formula; symmetry; case; method; remark; result
CaPtAl; -; slab model of the (100) surface, ~7 Å thick, outermost Al replaced by Si; HISS+SOC; -; work function φ 4.12 eV
NbMnIrAl; F-43m; (110) surface, 4.3 Å film; r2SCAN meta-GGA; -; net magnetic moment μ 1.00 μ_B/atom
(101̄0) Mg₂Co₃Ga surface; P6₃/mmc; film 4.2 angstroms in thickness; HSE06 hybrid DFT; doubtful: it includes the strain energy of another functional's geometry; surface energy γ 1.48 J/m2
(112̄0) Zr₄RuAlC₂ surface; P6̄m2; film 4.9 angstroms in thickness; PBEsol+DMFT; -; "max. long-lived d moment (PM state) 0.269 μ_B; largest equal-time local magnetic moment of any d shell 1.526 μ_B; QP mass enhancement 1.114"
Mn₆FeCo₃Ge₆; P312; -; DFT (PBEsol); -; net magnetic moment μ 1.22 μ_B/atom
rock-salt InAs; Fm3̄m; silicon substituting for indium, doped with 12.5% silicon; MS-B86bl; doubtful: the k-mesh, or the interpolation on it, may be too coarse; density of states N(E) averaged over approximately EF ± 0.4 eV 0.443 states/eV per atom
Na₂Li₂NpO₅; Cm; lead substituting for sodium (site 1 of 2), 1 of 8 replaced; DFT (PBEsol); -; "a-axis length 10.23 angstrom; b lattice parameter 4.499 angstrom; unit-cell edge length c 7.325 angstrom; ⟨dNN⟩ (dopant site, 6-fold coordination) 2.464 angstrom; atomic volume change ΔΩ/Ω0 4.183 %"
rutile PbO₂; -; iron substituting for lead, 1 of 8 replaced; rSCAN; doubtful: it includes the strain energy of another functional's geometry; energy of substitution 0.16 eV
Mg₂Ga₃AlO₈; C2/m; neutral oxygen-site vacancy (next to 2 Ga and 2 Mg), 28-site supercell; r²SCAN+rVV10; -; "calculated maximum gap around the Fermi energy 2.105 eV; calculated E_LUMO − E_HOMO 2.105 eV"
Y₄Zn₄AlPb; P4/m; -; r2SCAN meta-GGA; -; energy of mixing ΔE_mix (reference states: Y₂Zn₂Pb and Y₂Zn₂Al, both in space group P4/mbm) -15.20 meV/atom
Sn₂Si₃C₂Ge₃; I4̄m2; lead substituting for silicon (next to 4 C), 1 of 15 replaced; BEEF-vdW; -; density of states N(E) averaged over approximately EF ± 0.4 eV 0.152 states/eV per atom
(010) CdSnAsSb surface; Cc; film 13.4 angstroms in thickness; HSEsol; -; calculated band gap 0.91 eV
Cu₂Au₂In₅Sn₃; Fmm2; -; HSE12s; -; "density of states N(E) averaged over approximately EF ± 0.4 eV 0.295 states/eV per atom; energy of mixing ΔE_mix (reference states: Au₄In₅Sn₃ and Cu₄In₅Sn₃, both in space group I4̄2m) 5.512 meV/atom"
BeCd₄SSe₄; R3m; -; PET-OMAD-S+D3(BJ) (machine-learned potential); without LO-TO splitting; highest phonon wavenumber at q = 0 (without LO–TO splitting) 533 1/cm
Sr2LaSc3Sn2O12; R3; -; HSE06 hybrid DFT; -; calculated band gap 5.46 eV
InAl₃P₄; Cm; neutral indium-site vacancy, 48-site supercell; BEEF-vdW; doubtful: the moment doesn't fit the electron count, so bands are partly filled on this k-mesh; "net spin magnetization integrated over the cell 1.999 μ_B; highest spin moment of any atom 0.299 μ_B"